DFT results

Compound, Case, Theory, Remark, Stable charge with the Fermi level at the VBM of amorphous InGa3Zn2O8 [e], Stable charge with the Fermi level at the CBM of amorphous InGa3Zn2O8 [e]
La_Al near the a-Al2O3/a-InGa3Zn2O8 interface, "at a depth of 0.4 Å in amorphous InGa3Zn2O8 from interface 1, 5-fold coordinated by O", HISS, one site in one model; shallow levels aren't counted; includes a wider rearrangement of the stack, 2, 0.00